Computed values

Calculations on F at the O position (next to 2 Ta) in Ba3NaO9Ta2 (P-3m1) (1 out of 18) with DFT-HSE06 yield an energy of substitution of -4.11 eV.
With DFT-PBEsol, we obtain for C at the N position (next to 1 Ge, 1 Hf and 2 Si) in Ge3HfN8Si2 (C2/m) (1 out of 16) an energy of substitution of 3.36 eV.
Calculations on Hg at the Ga position in ordered In0.2Ga0.8Sb (I-4) (1 out of 12) with DFT-PBEsol yield an energy of substitution of 0.75 eV.
Calculations on Ni at the Au position (next to 1 Au, 4 Bi, 4 Cu and 1 Sn) in Au2BiCu2Sn (I4mm) (1 out of 10) with PET-OMat-S (machine-learned potential) yield an energy of substitution of 0.08 eV.
With DFT-r2SCAN, we obtain for Sb at the As position (3-fold site) in As4Ba2In2Sr (P-1) (1 out of 16) an energy of substitution of 0.34 eV.
With PET-OMat-S+D3(BJ) (machine-learned potential), we obtain for Si at the Cd position in hawleyite (cadmium sulphide) (1 out of 16) an energy of substitution of 2.14 eV.
With rev-vdW-DF2, we obtain for W at the Nb position in C4NbTa2V (R-3m) (1 out of 4) (remark: doubtful: it includes the strain energy of another functional's geometry) an energy of substitution of 1.40 eV.
With DFT-HSE06, we obtain for Sb at the S position (site 1 of 3) in indium(III) sulfide (I41/amd) (1 out of 24) (remark: doubtful: it includes the strain energy of another functional's geometry) an energy of substitution of 2.84 eV.
Calculations on Sc substituting for Zr in ZrMo2O8 (C2/m) (1 in 4) with DFT-HSE06 (remark: doubtful: it includes the strain energy of another functional's geometry) yield an energy of substitution of 2.83 eV.
With DFT-r2SCAN, we obtain for Hg at the Ga position (site 1 of 2) in monoclinic gallium(III) sulfide (1 out of 16) an energy of substitution of 2.60 eV.
With DFT-HSE06, we obtain for Ge at the As position (site 2 of 3) in As5In6Sb (P-1) (1 out of 10) (remark: doubtful: it includes the strain energy of another functional's geometry) an energy of substitution of 0.92 eV.
With r2SCAN+rVV10, we obtain for Sb at the Sn position (next to 3 In, 4 Ni and 2 Rh) in In3Ni5RhSn3 (Pmm2) (1 out of 6) an energy of substitution of 0.22 eV.
With DFT-r2SCAN, we obtain for Sc at the Hf position in Cu4HfIr (F-43m) (1 out of 4) an energy of substitution of 0.26 eV.
With PET-OMat-S (machine-learned potential), we obtain for Cs at the Ba position (4-fold site) in palmierite-type Ba3Nb2O8 (R-3m) (1 out of 6) an energy of substitution of 4.43 eV.
Calculations on Sn substituting for Si in Co2AlSi2 (P-3m1) (1 in 18) with DFT-HSE06 (remark: doubtful: it includes the strain energy of another functional's geometry) yield an energy of substitution of 1.60 eV.
With DFT-PBEsol, we obtain for Ge substituting for In in Ba2InSbO6 (Fm-3m) (1 in 4) an energy of substitution of 0.71 eV.
Calculations on Ni at the Ti position in 1T-titanium disulfide (1 out of 9) with r2SCAN+rVV10 yield an energy of substitution of 4.31 eV.
With PET-MAD-S 1.6 (machine-learned potential), we obtain for Ga at the Ge position in AgCaGeNi (P4/nmm) (1 out of 8) an energy of substitution of 0.31 eV.
Calculations on Si at the In position (site 1 of 3) in ordered Sc0.5In0.5N (Pm) (1 out of 6) with PET-OMat-S (machine-learned potential) yield an energy of substitution of -0.64 eV.
With DFT-HSE06, we obtain for Rb substituting for K in KHS (R3m) (1 in 12) (remark: doubtful: it includes the strain energy of another functional's geometry) an energy of substitution of 0.05 eV.
With DFT-r2SCAN, we obtain for Cd at the Al position (next to 6 Al and 6 Rh) in Al5Rh2 (P63/mmc) (1 out of 20) an energy of substitution of 1.87 eV.
Calculations on In at the P position (site 2 of 5) in beryllium diphosphide (C2/c) (1 out of 32) with DFT-r2SCAN yield an energy of substitution of 2.37 eV.
Calculations on S substituting for N (next to 3 Al and 3 Y) in Y3Sc2Al2N7 (C2/m) (1 in 21) with MACE-MPA-0 (machine-learned potential) yield an energy of substitution of 0.11 eV.
With DFT-r2SCAN, we obtain for La at the Sc position in Cu2O4Sc (C2/c) (1 out of 4) (remark: doubtful: the cells may differ in a second way, such as a distortion that only some of them made, so their differences needn't come from the stated change) an energy of substitution of -0.02 eV.
Calculations on Ru at the Nb position in barium metaniobate (Pbam) (1 out of 8) with r2SCAN+D3(BJ)-ATM yield an energy of substitution of 7.05 eV.
With DFT-r2SCAN, we obtain for Co substituting for Fe (site 4 of 5) in Fe7Pt3Ni2 (P2/m) (1 in 14) (remark: doubtful: it includes the strain energy of another functional's geometry) an energy of substitution of 0.01 eV.
Calculations on Pd at the Pt position (4-fold site) in MnPt3Si4Sr2 (C222) (1 out of 9) with DFT-HSE06 yield an energy of substitution of 0.46 eV.
With DFT-HSE06, we obtain for Ti substituting for Hf (site 1 of 3) in Hf5C4N (C2/m) (1 in 15) an energy of substitution of 0.57 eV.
With mBEEF, we obtain for Mn at the Ir position in Ca2IrRh3 (R-3m) (1 out of 4) (remark: doubtful: it includes the strain energy of another functional's geometry) an energy of substitution of -0.27 eV.
Calculations on Sb substituting for Ca in Ca2Al2O5 (Ima2) (1 in 8) with DFT-r2SCAN yield an energy of substitution of 7.16 eV.
Calculations on Ni at the Al position (5-fold site) in Al3CuGa4La2 (C222) (1 out of 9) with DFT-r2SCAN yield an energy of substitution of -0.77 eV.
With PET-OMat-S (machine-learned potential), we obtain for La substituting for Sc in pyrochlore Sc2Si2O7 (Fd-3m) (1 in 8) an energy of substitution of 1.24 eV.